First-principles data

We ran hybrid DFT (HSE06) on substitutional Cd on the Ag site (CdAg) (5-fold site) in Al4InAg3La2 (P-4m2, no. 115) (1 of 12 replaced) and found that its near-Fermi-level density of states (DOS, window half-width ≈ 0.4 eV) is 0.364 states/eV per atom. We ran DFT (r2SCAN) on a (010)-oriented surface of PdPt5Ge2Si (Amm2, no. 38) (5.7-Å-thick slab) and found that its vacuum work function is 5.12 eV. We ran r²SCAN+D4 on Se substituting for O (site 3 of 3) in Te2O3F2 (P-1) (1 in 12) and found that its ΔE_sub is 3.12 eV. We ran hybrid DFT (HSE06) on a (110)-oriented surface of Rh2HfLa (P4/mmm, no. 123) (4.6-Å-thick slab) (remark: doubtful: it includes the strain energy of another functional's geometry) and found that its E_surf is 1.05 J/m^2. When a (10-10)-oriented surface of NiCo5 (P-62m, no. 189) (14.8-Å-thick slab) is calculated with DFT (LDA), the vacuum work function is 4.76 eV. We ran DFT-PBEsol on CdPbSTe (R3m, no. 160) and found that its lowest zone-centre optic mode frequency (negative when imaginary) is 64.01 cm^-1. When a film, in (10-10) orientation, of Al3Co2RhHf3 (film thickness ~12 Å, plane indexed on the ordered lattice, Zr replacing the outermost Hf atoms) is calculated with HISS, the calculated bandgap is 0.00 eV. We ran hybrid DFT (HSE06) on the neutral C interstitial (C_i) in BiIn2Mg (P4/mmm, no. 123) (relative to the pure elements, supercell of 32 atoms) (remark: doubtful: it includes the strain energy of another functional's geometry) and found that its energy of formation is 3.75 eV. We ran HSE12 on CuPdBiSe3 (P212121) and found that its calculated bandgap is 1.44 eV. We ran BEEF-vdW on a (110)-oriented surface of GaZnFe4 (C2/m, no. 12) (3.5-Å-thick slab) (remark: doubtful: it includes the strain energy of another functional's geometry) and found that its E_surf is 2.29 J/m^2. When Ti substituting for Hf in HfSb2 (P4/nmm) (1 in 8) is calculated with MS-B86bl, the near-Fermi-level density of states (DOS, window half-width ≈ 0.4 eV) is 0.361 states/eV per atom. We ran hybrid DFT (HSE06) on Cs2K2Zn4Sb3P (Cm) and found that its calculated bandgap is 0.81 eV. When a neutral In interstitial in InGaAl2P4 (I-4) (32-atom cell) is calculated with DFT (r2SCAN), the maximum atomic displacement in the host lattice is 0.282 Å. When a neutral Se monovacancy (VSe) (next to 1 Cu and 3 In) in In4BiCuSe8 (R3m, no. 160) (relative to the pure elements, supercell of 28 atoms) is calculated with hybrid DFT (HSE06) (remark: doubtful: it includes the strain energy of another functional's geometry), the energy of formation is 1.65 eV. When substitutional Bi on the Pb site (BiPb) in RuTaPb2O6 (R-3, no. 148) (1 of 6 replaced) is calculated with DFT-PBEsol, the near-Fermi-level density of states (DOS, window half-width ≈ 0.4 eV) is 0.355 states/eV per atom, the spin polarization around the Fermi energy is -39.53 %, the net spin magnetization integrated over the cell is 1.987 μ_B and the highest spin moment of any atom is 0.481 μ_B. When a (10-10)-oriented surface of In3AuSr3Ge2 (P-62m, no. 189) (6.5-Å-thick slab) is calculated with DFT (r2SCAN), the mean nearest-neighbour distance is 2.974 Å, the slab thickness d between the centres of the outermost atoms is 5.617 Å and the shortest interatomic distance is 2.801 Å.